According to r²SCAN, V5Fe4Ru (space group P4/mmm, #123) has a volume per atom of 12.7 Å3/atom.
According to r2SCAN+rVV10, K2CdSb2 (space group C2/m) has an electron occupation of the 3p subshell per potassium atom of 6.0, an occupied K 3p band centre relative to EF of -15.05 eV, an electron occupation of the 4d subshell per cadmium atom of 10, an occupied Cd 4d band centre relative to EF of -9.43 eV, an electron occupation of the 5s subshell per antimony atom of 1.8 and an occupied Sb 5s band centre relative to EF of -9.27 eV.
According to r²SCAN, CaHg4F10 (space group I4/m, #87) has a volume per atom of 14.1 Å3/atom.
According to r²SCAN, RbNa2LiH4 (space group Cmcm, #63) has a volume per atom of 15.6 Å3/atom.
At the r²SCAN level, Ba8Pt2Au3 (space group C2/m, #12) shows a resistivity × MFP, worst axis of 52.0 ×10⁻¹⁶ Ω m².
According to r²SCAN, Ca8AlSn2 (space group Immm, #71) has a dNN(Ca–Al) of 3.08 Å, a dNN(Ca–Sn) of 3.36 Å and a nearest-neighbour Ca–Ca distance of 3.44 Å.
At the r²SCAN level, YPtCuSi2 (space group P4/nmm) shows a volume per atom of 16.6 Å3/atom.
At the r²SCAN level, La2Mn3FeGe4 (space group P-4m2, #115) shows an electron occupation of the 5d subshell per lanthanum atom of 2.2, an occupied La 5d band centre relative to EF of -2.70 eV, an electron occupation of the 4f subshell per lanthanum atom of 0.2, an occupied La 4f band centre relative to EF of -1.74 eV, an electron occupation of the 3d subshell per manganese atom of 5.6 and an occupied Mn 3d band centre relative to EF of -3.23 eV.
At the r²SCAN level, Cu9ZnAl2 (space group P4/mmm, #123) shows a colour parameter L* of 82, a CIELAB a* of 21, a CIELAB b* of 14 and a metric chroma C*ab of 25.
At the r²SCAN level, HfTi4Fe5 (space group P4/mmm, #123) shows a K0 of 199 GPa.
At the r²SCAN level, NiIn2 (space group Fddd) shows an absorptive part of the interband relative permittivity at 0.5 eV of 102, an absorptive part of the interband relative permittivity at 0.75 eV of 69, an absorptive part of the interband relative permittivity at 1 eV of 40, an absorptive part of the interband relative permittivity at 1.25 eV of 29, an absorptive part of the interband relative permittivity at 1.5 eV of 16 and an absorptive part of the interband relative permittivity at 2 eV of 18.
At the r²SCAN level, V3Ru4Cu (space group R-3m, #166) shows an absorptive part of the interband relative permittivity at 3 eV of 34 and an absorptive part of the interband relative permittivity at 5 eV of 11.
According to r²SCAN, alpha-K3NiO2 has a Vzz(Ni) of -16.5 ×10²¹ V/m², an asymmetry parameter η of the Ni EFG tensor of 0.99, a size of the Ni NMR quadrupolar coupling CQ of 64.6 MHz, a frequency of the uppermost Ni NQR line of 37.2 MHz, a Vzz(O) of -4.13 ×10²¹ V/m² and an asymmetry parameter η of the O EFG tensor of 0.22.
At the r2SCAN+rVV10 level, RuBrCl3 (space group C2/m) shows a magnetization M of 0.00 μB/atom.
According to r²SCAN, La3Mg7Ir4 (space group C2/m, #12) has an average Bader volume of La of 23.2 Å3, an average Bader volume of Mg of 8.2 Å3 and an average Bader volume of Ir of 43.7 Å3.
According to r²SCAN, SrNiAs2 (space group Cmcm, #63) has an average Bader volume of Sr of 18.1 Å3, an average Bader volume of Ni of 13.8 Å3 and an average Bader volume of As of 24.0 Å3.
At the r²SCAN level, Sc6RhO12 (space group R-3) shows a conduction-band effective mass of 12.00 m_0.
At the r2SCAN+rVV10 level, Ba2Ag3Te4 (space group Cmce, #64) shows an electron occupation of the 5p subshell per tellurium atom of 5.0 and an occupied Te 5p band centre relative to EF of -2.81 eV.
At the r²SCAN level, Zr2V3Ru (space group P63/mmc) shows a small-sphere absorption in water over the 400–700 nm range of 11 μm²/μm³ and a small-sphere absorption in water over the 700–1350 nm range of 3.0 μm²/μm³.
At the r2SCAN shifted to the HSE06 gap level, Ba2YbCmO6 (space group Fm-3m, #225) shows a photovoltaic efficiency limit of a 0.5 μm film from direct optical transitions of 24.9 %.
At the r2SCAN+U level, CaBiMn2O6 (space group Pmn21) shows an electron occupation of the 6s subshell per bismuth atom of 1.8, an occupied Bi 6s band centre relative to EF of -9.13 eV, an electron occupation of the 6p subshell per bismuth atom of 1.2, an occupied Bi 6p band centre relative to EF of -4.81 eV, an electron occupation of the 3d subshell per manganese atom of 4.9 and an occupied Mn 3d band centre relative to EF of -4.57 eV.
According to r²SCAN, CaPtSi (space group P21/c) (remark: metallic, and in good metals electrons carry most of the heat) has a K/μ of 1.82, a compressional wave velocity of 3.92 km/s, a vt of 2.21 km/s, an average sound speed v_avg of 2.46 km/s, a Debye temp. of 270 K and a minimum lattice thermal conductivity κ_min of 0.63 W/(m·K).
According to r²SCAN, BaPt3P (space group P4/nmm, #129) has an unscreened free-electron (Drude) plasma energy of 3.55 eV, a smallest eigenvalue of the unscreened plasma frequency tensor of 3.48 eV, a lowest plasmon energy ħω_pl of 12.99 eV, a solar absorptance at zero transmittance of 48 %, a fraction of daylight transmitted by a 10-nm-thick film of 25 % and a width of the energy range where the principal components of Re ε differ in sign of 0.00 eV.
According to r²SCAN, La8Ru3Ir2 (space group C2/m, #12) has an average partial charge on lanthanum by Bader partitioning of 1.12 e, an average partial charge on ruthenium by Bader partitioning of -1.68 e and an average partial charge on iridium by Bader partitioning of -1.96 e.
According to r2SCAN+rVV10, C38H22Br2N2O6Zn (space group P-1, #2) has a size of the Zn NMR quadrupolar coupling CQ of 13.5 MHz, a frequency of the uppermost Zn NQR line of 3.87 MHz, a Vzz(Br) of 72.6 ×10²¹ V/m², an asymmetry parameter η of the Br EFG tensor of 0.09, a size of the Br NMR quadrupolar coupling CQ of 542 MHz and a frequency of the uppermost Br NQR line of 271 MHz.
At the r²SCAN level, ScFeGa3 (space group Pm-3m) shows a density of states at the Fermi level of 0.40 per eV per atom.
At the r2SCAN+rVV10 level, Ca3PdSn3Bi2 (space group P-62m) shows an optical reflectivity R at 450 nm of 54 %, an optical reflectivity R at 550 nm of 50 %, an optical reflectivity R at 633 nm of 47 % and an optical reflectivity R at 650 nm of 46 %.
At the r²SCAN level, AlGe (space group Cm, #8) shows a colour parameter L* of 75, a CIELAB a* of 2, a CIELAB b* of -6 and a metric chroma C*ab of 6.
At the r2SCAN+rVV10 level, C16H12CdN6S4 (space group P21/c, #14) shows an average Bader volume of Cd of 15.1 Å3, an average Bader volume of C of 10.7 Å3, an average Bader volume of N of 18.1 Å3, an average Bader volume of H of 5.3 Å3 and an average Bader volume of S of 29.7 Å3.
At the r2SCAN+rVV10 level, Cs3Ce2ScTe6 (space group C2/m, #12) shows a volume per atom of 39.9 Å3/atom.
At the r2SCAN + spin-orbit coupling level, lithium tantalate (space group P4/mbm, #127) shows a spin-orbit-induced spin splitting in the valence band of 0.00 meV, a spin-splitting coefficient αVB of 0.00 eV Å, a CB spin splitting of 0.00 meV and a conduction-band spin-splitting coefficient α of 0.00 eV Å.
At the r²SCAN level, BaLaCdNbO6 (space group P1, #1) shows an electron effective mass at 5° from [110] of 1.0 m_0, an electron effective mass at 14° from [101] of 2.7 m_0 and an electron effective mass at 14° from [011] of 4.8 m_0.